Computed values

Formula	Case	Functional	Remark	Result
amorphous Ga-Zn-O with Ga:Zn = 2:1	O atom (neighbours Ga at 1.87 Å (which has 5 O), Zn at 1.89 Å (4 O), Zn at 1.91 Å (4 O)), sample 5, generated by quenching, no defect introduced, smeared by 1 eV, energy axis anchored to the peak position measured for ZnO	LAK with a full core hole on r²SCAN geometries	such values missed their lab check; a learned potential made the glass	onset of the O K-edge absorption (where the cross-section reaches 0.25 Mb) 532.05 eV; centroid of the O K-edge absorption (over 528 to 548 eV) 538.73 eV; peak energy of the O K-edge absorption (1st of 5 peaks) 534.0 eV; peak energy of the O K-edge absorption (2nd of 5 peaks) 536.5 eV; peak energy of the O K-edge absorption (3rd of 5 peaks) 542.6 eV; peak energy of the O K-edge absorption (4th of 5 peaks) 544.9 eV
amorphous multicomponent oxide with In, Ga and Zn cations in a mole ratio of 1:3:6	O atom (neighbours Zn at 1.92 Å (which has 4 O), Zn at 1.92 Å (4 O), Zn at 1.96 Å (4 O), In at 2.15 Å (6 O); 2.64 Å from the defect) at an O vacancy (charge +2; the missing O was bonded to 1 Ga and 2 Zn; nearest metals Zn at 2.3 Å, Zn at 2.4 Å, Ga at 2.5 Å, Zn at 2.9 Å and Ga at 3.0 Å), 1 eV broadening, energies calibrated against the measured ZnO peak	r²SCAN with half a core hole	such values missed their lab check; a learned potential made the glass	onset of the O K-edge absorption (where the cross-section reaches 0.25 Mb) 531.99 eV; centroid of the O K-edge absorption (over 528 to 548 eV) 539.03 eV; peak energy of the O K-edge absorption (1st of 3 peaks) 533.3 eV; peak energy of the O K-edge absorption (2nd of 3 peaks) 537.3 eV; peak energy of the O K-edge absorption (3rd of 3 peaks) 539.1 eV
amorphous InGaZnO4 (cooled at 3 K/ps)	O atom (neighbours Ga at 1.89 Å (which has 5 O), Zn at 2.05 Å (4 O), Zn at 2.10 Å (5 O), In at 2.19 Å (4 O)), defect-free, quenched sample 7, 1 eV broadening, energy scale calibrated to ZnO's measured peak	r²SCAN with a full core hole	such values missed their lab check; a learned potential made the glass	onset of the O K-edge absorption (where the cross-section reaches 0.25 Mb) 531.71 eV; centroid of the O K-edge absorption (over 528 to 548 eV) 538.56 eV; peak energy of the O K-edge absorption (1st of 2 peaks) 534.9 eV; peak energy of the O K-edge absorption (2nd of 2 peaks) 542.6 eV
amorphous Ga-Zn-O with Ga:Zn = 1:1	O atom (neighbours Ga at 1.84 Å (which has 4 O), Ga at 1.96 Å (5 O), Zn at 2.02 Å (4 O); 1.92 Å from the defect) at an O vacancy (charge +2; the missing O was bonded to 2 Ga and 1 Zn; nearest metals Ga at 1.9 Å, Ga at 2.0 Å, Zn at 2.2 Å, Zn at 3.1 Å and Ga at 3.2 Å), 1 eV broadening, energies calibrated against the measured ZnO peak	r²SCAN with half a core hole	such values missed their lab check; a learned potential made the glass	onset of the O K-edge absorption (where the cross-section reaches 0.25 Mb) 532.10 eV; centroid of the O K-edge absorption (over 528 to 548 eV) 538.89 eV; peak energy of the O K-edge absorption (1st of 3 peaks) 536.1 eV; peak energy of the O K-edge absorption (2nd of 3 peaks) 537.8 eV; peak energy of the O K-edge absorption (3rd of 3 peaks) 545.7 eV